Simulation summary

Formula & Symmetry & Theory & Result \\
\hline
Cs2RuBr2F4 & Fmmm, No. 69 & HSE06 & calculated lowest direct bandgap 2.14 eV \\
Pd3PtCu12 & P4/mmm, No. 123 & r²SCAN & ΔHf -0.11 eV per atom \\
Mg5ZrAg6 & Immm & r²SCAN & plasma frequency ωp 3.91 eV; Fermi-surface rms average of vF 5.07 ×10⁵ m/s; λ × ρ0 17.8 ×10⁻¹⁶ Ω m²; smallest principal plasma frequency 2.97 eV; max. plasma freq. 4.59 eV; resistivity–mean free path product along the best axis 14.0 ×10⁻¹⁶ Ω m² \\
CaLaON & R3m, No. 160 & r²SCAN & me* 0.64 m₀ \\